[DFT-r2SCAN] NaSr2IrO6 [P2_1/c]: compression modulus = 86 GPa
[DFT-r2SCAN] ZrTiIr [Pnma]: compression modulus = 163 GPa
[r2SCAN+rVV10] Dy3AsSe2 [Immm]: compression modulus = 89 GPa
[DFT-r2SCAN] CsCl-type FeRh: compression modulus = 216 GPa
[DFT-r2SCAN] LaCuZnP2 [P3m1]: compression modulus = 90 GPa
[DFT-r2SCAN] LuBiS3 [R3c]: compression modulus = 62 GPa
[DFT-r2SCAN] RbBiSiS4 [P2_1/c]: compression modulus = 18 GPa
[r2SCAN+rVV10] Ba3Sn2 [P43212]: compression modulus = 29 GPa
[r2SCAN+U] Ga7Ti8SbF48 [P-1]: compression modulus = 29 GPa
[DFT-r2SCAN] double perovskite La2MgPtO6: compression modulus = 158 GPa
[r2SCAN+rVV10] Ca5MgO6 [C2/m]: compression modulus = 125 GPa
[DFT-r2SCAN] LaY15Pt16P16 [Fmm2]: compression modulus = 136 GPa
[DFT-r2SCAN] Ce2Nd2O7 [Fd-3m]: compression modulus = 145 GPa
[r2SCAN+rVV10] YZr4N6 [C2/m]: compression modulus = 200 GPa
[r2SCAN+rVV10] La2Ti2O7 [Cmc2_1]: compression modulus = 150 GPa
[DFT-PBEsol] ZrTaSi [I4/mmm]: compression modulus = 166 GPa
[DFT-r2SCAN] α-quartz SiO2 [P3121]: compression modulus = 38 GPa [lab value: bulk modulus = 36.5 GPa (quartz, isotropic polycrystalline average)]
[r2SCAN+rVV10] Cu2SnSe2S [Cmc2_1]: compression modulus = 69 GPa
[r2SCAN+rVV10] Ag2CdGeTe2Se2 [C2]: compression modulus = 43 GPa
[DFT-r2SCAN] MgPt15Si8 [I-4m2]: compression modulus = 207 GPa
[DFT-r2SCAN] CaB2C6 [Fmm2]: compression modulus = 139 GPa
[DFT-r2SCAN] anti-B-sesquioxide-type Mg3N2: compression modulus = 121 GPa
[DFT-r2SCAN] PdIn [Pm-3m]: compression modulus = 134 GPa
[r2SCAN+rVV10] PbNbSe2 [P6_3/mmc]: compression modulus = 67 GPa
[DFT-r2SCAN] Sr11Ag4In9 [Cmmm]: compression modulus = 33 GPa
[DFT-r2SCAN] SiTeS [P21/c]: compression modulus = 9 GPa
[r2SCAN+rVV10] YRe2 [P6_3/mmc]: compression modulus = 219 GPa
[DFT-r2SCAN] Rh18Zn10GeB8 [P4/mbm]: compression modulus = 217 GPa
[DFT-r2SCAN] FeIn31O32 [I4mm]: compression modulus = 95 GPa
[DFT-r2SCAN] Sc2Zr5O13 [R3]: compression modulus = 211 GPa
[DFT-r2SCAN] ScOsP [R3]: compression modulus = 205 GPa
[DFT-r2SCAN] ordered PdSn0.0625Si0.9375 [Cm]: compression modulus = 157 GPa